Q: What does rev-vdW-DF2 give for CH<sub>3</sub>CH(O)CH<sub>2</sub>N(CH<sub>2</sub>)CH<sub>2</sub>/δ-Ni<sub>2</sub>Si(100) (Ni-terminated, axes b < a < c)?
A: The shortest bond from adsorbate C to surface Ni is 2.02 Å, the shortest bond from adsorbate O to surface Si is 1.75 Å, the shortest bond from adsorbate O to surface Ni is 2.13 Å, the longest C-N bond length within the adsorbate is 1.46 Å, the longest C-C bond length within the adsorbate is 1.53 Å and the C-O bond length within the adsorbate is 1.44 Å.

Task: estimate the HSE06 on r2SCAN geometries result for an O atom (bonded to 3 In and 1 Zn; 3.25 Å from the defect) at interstitial H (charge -1; as H on metal; nearest metals Zn at 1.7 Å, In at 1.9 Å, Zn at 2.7 Å, Ga at 2.9 Å and Zn at 3.4 Å) in amorphous indium gallium zinc oxide with an atomic ratio of In:Ga:Zn = 1:1:2 (remark: such values missed their lab check; a learned potential made the glass; usually not the lowest form at this charge; includes a lasting rearrangement of the glass).
Answer: quadrupole coupling C_Q of ¹⁷O -1.17 MHz

Task: estimate the RPBE//r2SCAN+rVV10 result for the reaction HfH3* + F* + H2(g) → HfH4* + HF(g) at a top Hf atom (originally bonded to 6 F) on HfF<sub>4</sub>(100) slab (lateral cell area of 1.52 nm²) (remark: not checked against measurements).
Answer: reaction energy of the ligand's uptake 1.88 eV

Task: estimate the ωB97M-V//ωB97X-D3(BJ) result for gaseous GeOBr (name: bromooxogermanium).
Answer: change in the anion's energy on relaxing from the neutral's geometry -0.45 eV

Task: estimate the HSE result for a boron atom occupying a nitrogen lattice site (BN) in beta-Si<sub>3</sub>N<sub>4</sub> [P6<sub>3</sub>/m, no. 176] (2c position of the N sublattice (on the triad axis), uncharged defect, B displaced from the site on relaxation).
Answer: on-site force constant of B (softest direction) 12.1 eV/Å², on-site force constant of B (intermediate direction) 29.9 eV/Å² and on-site force constant of B (stiffest direction) 29.9 eV/Å²

Task: estimate the PBE0-D3(BJ) on r2SCAN+rVV10 geometries result for the reaction Si-O + NH3 → Si-NH2 + H-O of one molecule with one Si-O bond in Si<sub>4</sub>O<sub>5</sub>N<sub>2</sub> (amorphous) (attack at the Si of one SiO3N1 unit, 1.61 Å bond taken as typical, leaving O shared by 2 Si with a bridging angle of 131°) (remark: a learned potential made the glass).
Answer: calculated gap of the cell at Γ (before the molecule comes) 6.07 eV and calculated gap of the cell at Γ (with the molecule beside it, before it reacts) 6.03 eV

Q: What does optB88-vdW//rev-vdW-DF2 give for SiH<sub>3</sub>_ads on nickel (111) (remark: the same calculation in rev-vdW-DF2 missed its lab check)?
A: The formation energy (against SiH4(g) and H2(g)) is -1.51 eV.

Task: estimate the r²SCAN result for a tungsten vacancy (VW) in hexagonal Al<sub>5</sub>W [P6<sub>3</sub>22, no. 182].
Answer: relaxation volume (216-site supercell) 1.6 Å³

Q: What does ωB97M-V//PBE0-D3(BJ) give for the gas-phase reaction AsH2(vinyl) → AsH2 + vinyl (remark: not checked against measurements)?
A: The bond dissociation enthalpy at 298 K is 296.6 kJ/mol, the Gibbs energy of reaction at 298 K and 1 bar is 247 kJ/mol, the Gibbs energy of reaction at 500 K and 1 bar is 214 kJ/mol and the Gibbs energy of reaction at 700 K and 1 bar is 180 kJ/mol.

Q: What does r²SCAN give for a free-standing 1.21 nm thick (110) film of Rh [Fm-3m] (9 atomic layers, with 9.8 O atoms/nm² adsorbed in an ordered layer on the top face, in a competing spin state with moments of up to 0.78 μB that sum to 1.12 μB) (remark: magnetic here, unlike the bulk, perhaps spuriously; functionals differ widely on its moments)?
A: The relative energy per 10-atom cell (above its spin state with moments of up to 0.77 μB that sum to 1.32 μB) is 0.00 eV.

Q: What does rev-vdW-DF2 on r2SCAN+rVV10 geometries give for one triplet O2 molecule in low-k organosilicate glass (SiCOH) with a 1:1 CH3:Si ratio (Si<sub>22</sub>C<sub>22</sub>O<sub>33</sub>H<sub>66</sub> supercell) (deepest energy well in a single cell, centered 2.71 Å from the closest atom of the undisturbed matrix, with a closest contact of 2.53 Å between O and H) (remark: not checked against measurements; the glass is a bond-switching model; the search can miss sites where the gas takes an electron or reacts)?
A: The solution energy (from the free gas, negative if bound) is -0.21 eV.

Task: estimate the ωB97M-V/SMD//B3LYP-D4 result for the aqueous cleavage of the Si-Si bond of SiH2(OH)-SiH2OH (a cluster model of silicon) by HF2⁻ (3 further explicit waters, etchant at 1 mol/L, associative path) (remark: this method missed its lab check).
Answer: gas-phase electronic part of the Gibbs energy barrier at 25 °C -88.7 kJ/mol, continuum solvation part of the Gibbs energy barrier at 25 °C 92.2 kJ/mol, zero-point part of the Gibbs energy barrier at 25 °C 9.4 kJ/mol, thermal enthalpy part of the Gibbs energy barrier at 25 °C -3.2 kJ/mol and entropic (-TΔS) part of the Gibbs energy barrier at 25 °C 57.9 kJ/mol